{"formula": "monoclinic HfO2(-111) ALD starting surface with 2.3 terminal hydroxyls and 2.3 bridging hydroxyls (OH) per nm²", "case": "reaction O-H* + ZrCl4 → O-ZrCl3* + HCl (first ligand exchange), 1.31 nm² surface cell", "xc": "RPBE//r2SCAN+rVV10", "remark": "r2SCAN+rVV10 missed its lab check on barriers; a lower path may exist", "E_TS − E(separated reactants) [eV]": 0.32, "E_a,rev (from an intermediate) [eV]": 0.75}
{"formula": "a-Ga-Zn-O (cation ratio Ga:Zn = 1:5)", "case": "O atom (bonded to 3 Zn; 1.79 Å from the defect) at interstitial H (charge -1; as a hydroxyl; nearest metals Ga at 2.4 Å, Zn at 2.5 Å, Zn at 2.5 Å, Zn at 2.6 Å and Zn at 3.0 Å)", "xc": "HSE06 on r2SCAN geometries", "remark": "such values missed their lab check; a learned potential made the glass; it may ionize in a larger cell; metals trap two of the electrons, and in HSE06 such forms are almost never as stable as charge +1; includes a lasting rearrangement of the glass", "¹⁷O C_Q [MHz]": 3.65}